Simulation summary

1. SnHf3O8 (I-42m): r2SCAN meta-GGA single-particle level of the hole polaron measured from the VBM 2.53 eV, self-trapping energy for holes 0.77 eV